r2SCAN+rVV10 predicts that the reaction Mo(C6H6)2 → Mo(C6H6)* + C6H6 on OH-terminated amorphous SiO$_{2}$ (4.1 OH nm⁻²) (surface cell area 1.45 nm²) (remark: one patch of a glass that a learned potential made; the slab has a lower form) has a final-state (FS) bond length of the new Mo–O bond of 2.34 angstrom.
r2SCAN-D4//ωB97X-D3(BJ) gives gaseous Si(OH)2(OMe) (name: dihydroxo(methoxo)silicon) (remark: not checked against measurements) a first vertical ionization energy of 7.98 eV, an IP_ad of 6.61 eV, an EA_vert of 0.42 eV, an EA_ad of 1.16 eV and an anion VDE of 1.96 eV.
LAK on r2SCAN geometries gives an O atom (bonded to 1 In, 1 Ga and 1 Zn; to 2 In, 1 Ga and 1 Zn without the defect; 2.60 Å from the defect) at an O vacancy holding one H (charge +1; as H on metal; the missing O was bonded to 2 In and 2 Zn; nearest metals Zn at 1.8 Å, In at 2.2 Å, Zn at 2.6 Å, In at 3.1 Å and Ga at 3.1 Å) in amorphous 3:1:1 indium-gallium-zinc oxide (remark: such values missed their lab check; a learned potential made the glass) an oxygen-17 quadrupolar coupling C_Q of 4.66 MHz.
RPBE on rescaled r2SCAN geometries gives a free-standing 1.1 nm thick (111) film of Rh [Fm-3m] (5 atomic layers, with 8 N atoms/nm² adsorbed in an ordered layer on the top face, 300 K, current along [1-21]) (remark: not checked against measurements; functionals differ widely on its moments) a ballistic electrical conductance per unit transverse length of 21.8 G₀/nm, a ballistic electrical conductance divided by cross-section area of 1.52 ×10¹⁵ S/m², a specific ballistic conductance (G/A) divided by its bulk value of 0.673, a ratio of electrical conductivity to that of the bulk for a common constant relaxation time of 0.460 and a ballistic conductance normalized to the clean-film value in the same crystallographic direction of 0.856.
PBEsol predicts that S substituting for Mo at the coincidence interface of tetragonal MoSi2(110) with Si-terminated 3C-SiC(111) (0.71 nm² of interface per solute atom, surface cell ratio 4:9, relative rotation 0.1°, residual SiC strain -2% / -2.3%) (remark: the same calculation in r2SCAN missed its lab check; an idealized interface, with no sites tried inside the SiC) has a Rice-Wang change in work of separation per solute atom, solute on the MoSi$_{2}$ fracture surface (negative if embrittling) of -1.68 eV.
r2SCAN+rVV10 predicts that polar orthorhombic Hf$_{0.5}$Zr$_{0.5}$O$_{2}$ whose cation sites are 3.12% La and 3.12% Sc, with 1.56% of the O sites vacant to compensate (zero external stress, random alloy modelled by one Hf$_{15}$Zr$_{15}$LaScO$_{63}$ SQS) has an average clamped static dielectric constant of 23.4, a static k value along the long a-axis at fixed strain of 20.6, a κ along b (static, fixed strain) of 24.4 and a polar-axis (c) static dielectric constant, strain-clamped of 25.2.
RPBE on rescaled r2SCAN geometries gives an isolated [111] nanowire with a diameter of 0.79 nm, made of TiN [Fm$\bar{3}$m, No. 225] (38-atom Ti$_{19}$N$_{19}$ repeat unit) (remark: this method missed its lab check on elements' work functions) a workfunction ϕ of 3.23 eV.
r2SCAN+rVV10 on rescaled rev-vdW-DF2 geometries gives Si-doped stepped Ir(211) (one substitutional dopant in the top plane) (remark: the same calculation in rev-vdW-DF2 missed its lab check on pure metals) a substitutional formation energy E$_{form}$ (Si supplied by solid silicon, Ir removed to solid iridium) of -2.05 eV and a ΔE$_{seg}$ (this site minus the equivalent site at 4.6 Å depth) of -1.76 eV.